In the lab, undoped InGaZnO4 (phase not stated) shows a band gap of 3.4 eV. vdW-DF3-opt2 predicts that Sb substituting for In in InGaZnO4 [R3m] (1 in 4) has a computed width of the largest electronic gap close to E_F of 0.786 eV and a computed electronic gap between occupied and empty levels of 0.786 eV.
DFT-HSE06 gives ZrPdIn2(010) surface [Cmcm, No. 63] (10.4 Å film) an average DOS within approximately ±0.2 eV of the Fermi level of 0.457 states/eV per atom.
DFT-HSE06 gives the (100) surface of La2Al2Ge [Cmcm] (4.1 Å film) (remark: doubtful: it includes the strain energy of another functional's geometry) a γ_surf of 1.0 J/m2.
PET-OMat-S (machine-learned potential) predicts that CoPt3 [P4/mmm, No. 123] (remark: without LO-TO splitting) has a highest Γ-point phonon frequency of 232 cm-1.
DFT-r2SCAN predicts that Fe5Ni7 [C2/m, No. 12] has an average DOS within approximately ±0.4 eV of the Fermi level of 0.738 states/eV per atom, a spin polarization near the Fermi level of -60.65 %, a G_H of 64.95 GPa, a modulus of elasticity (Hill average) of 175.4 GPa, a maximum site-projected spin moment of 3.034 Bohr magnetons and a ν (Hill average) of 0.350.
DFT-PBEsol predicts that the (11-20) surface of CsScMnBr6 [P312] (10.2 Å film) has a net magnetic moment μ of 0.6 μB/atom.
HISS gives a (100)-cut slab of SrSiAs2O8 (about 12 Å thick (on the ordered crystal's own axes)) an electron affinity χ of 8.0 eV.
DFT-r2SCAN gives GeSc2Te4 [I-4m2, No. 119] an average volume per atom of 29 Å3/atom.
r2SCAN+D4 predicts that Li2CdTl(110) surface [F-43m, No. 216] (9.5 Å film) has a WF of 4.0 eV.
DFT-HSE06 predicts that Li substituting for Ni in cubic RbNiF3 [Pm-3m] (1 in 6) has a computed electronic gap between occupied and empty levels of 0.486 eV, a net spin magnetization integrated over the cell of 1 Bohr magnetons and a maximum site-projected spin moment of 1.769 Bohr magnetons.
CAM-B3LYP predicts that Si8C7Ge [Amm2, No. 38] has a computed width of the largest electronic gap close to E_F of 3.924 eV and a computed electronic gap between occupied and empty levels of 3.924 eV.
DFT-PBEsol predicts that Sr2Pd(100) surface [I4/mcm, No. 140] (11.1 Å film) has a WF of 2.4 eV.
DFT-PBEsol gives neutral Co on the Cu site in NbCo4Cu [F-43m, No. 216] (24-atom cell, from the pure elements) an E_f of 0.1 eV.
DFT-HSE06 predicts that Pb4SnS3Se2(010) surface [Cm, No. 8] (4.2 Å film) has an electron affinity χ of 3.0 eV.
DFT-HSE06 gives a neutral vacancy on the Pt sublattice (3-fold site) in Pt2S3 [R-3m, No. 166] (40-atom cell, Pt-rich) (remark: doubtful: it includes the strain energy of another functional's geometry) an E_f of 2.6 eV.
r2SCAN+D3(BJ) gives As substituting for Se (next to 1 V and 2 Zr) in ZrVSe4 [P2/m] (25% As) a unit-cell edge length a of 5.959 Å, a b of 3.547 Å, a unit-cell edge length c of 6.231 Å, an average bond length at the dopant site (3 nearest neighbors) of 2.611 Å and a change in cell volume per atom of -3.474 %.
EAM (force field) gives FeCo6Pd2 [C2/m, No. 12] a G_H of 54.63 GPa, a modulus of elasticity (Hill average) of 148.0 GPa, a ν (Hill average) of 0.354, an isotropic aggregate V_P of 5.071 km s⁻¹, a polycrystalline transverse sound velocity of 2.408 km s⁻¹ and a Debye temperature Θ_D from the average sound velocity of 350.5 K.
DFT-r2SCAN gives WRh5(010) surface [Amm2, No. 38] (5.4 Å film) a mean NN distance of 2.573 Å, a vertical distance between the film's topmost and bottommost nuclei of 4.109 Å and a minimum nearest-neighbour distance of 2.531 Å.
DFT-r2SCAN gives a neutral vacancy on the Zr sublattice (14-fold site) in Zr5Al2Sb [Fmmm, No. 69] (32-atom cell, from the pure elements) an E_f of 2.6 eV.
DFT-r2SCAN predicts that an Al-for-Si substitution (next to 1 Si and 3 Sn) in ordered Sn0.6Si0.4 [Cm, No. 8] (1 in 12) has a unit-cell edge length a of 7.473 Å, a b of 21.81 Å, a unit-cell edge length c of 4.273 Å, an average bond length at the dopant site (4 nearest neighbors) of 2.601 Å and a change in cell volume per atom of 0.543 %.
DFT-HSE06 predicts that a Sb-for-Ca substitution in K2NiF4-type Ca2SiO4 (1 in 10) has a net spin magnetization integrated over the cell of 1 Bohr magnetons and a maximum site-projected spin moment of 0.170 Bohr magnetons.
DFT-PBEsol gives a Bi-for-Se substitution (site 1 of 4) in Zn3Se2Te [P3m1, No. 156] (1 in 16) (remark: doubtful) a net spin magnetization integrated over the cell of 0.362 Bohr magnetons and a maximum site-projected spin moment of 0.068 Bohr magnetons.
OFR2 predicts that MgIn2SnO6 [R3, No. 146] has an average volume per atom of 12 Å3/atom.
HSE12s+SOC gives BaCuBSe3 [C2/m, No. 12] a CBM effective mass of 0.45 m_e.
DFT (LDA) predicts that the (100) surface of LaRhNiSnSb [P4/nmm] (8.8 Å film) has a WF of 4.2 eV.
DFT-PBEsol predicts that a neutral N vacancy (site 3 of 3) in Nb4VC2N3 [P3m1] (40-atom cell) has an average DOS within approximately ±0.4 eV of the Fermi level of 0.471 states/eV per atom.
DFT-r2SCAN predicts that the (100) surface of SrRh2Bi2 [P21/m] (9.6 Å film) has a WF of 3.8 eV.
DFT-r2SCAN predicts that a (100)-cut slab of SrAg2GaSi (about 9 Å thick (on the ordered crystal's own axes), with Zn for the outermost Ag) has a computed band gap of 0.0 eV.
optB88-vdW gives neutral Se on the Te site (site 1 of 6) in ordered W0.25Mo0.75Se0.5Te1.5 [Cm, No. 8] (24-atom cell, from the pure elements) (remark: doubtful: it includes the strain energy of another functional's geometry) an E_f of -0.8 eV.
DFT-r2SCAN gives MgLaY [I4mm, No. 107] a unit-cell edge length a of 3.847 Å and a unit-cell edge length c of 12.87 Å.
Measurements on AuIn (phase not stated) find a band gap of 0 eV (a metal, no gap). HISS+SOC gives AuIn [P63/mmc, No. 194] a computed band gap of 0.0 eV.
r2SCAN+rVV10+SOC predicts that Hf3Pd3Zn2 [P63/mcm, No. 193] has an average DOS within approximately ±0.4 eV of the Fermi level of 0.592 states/eV per atom.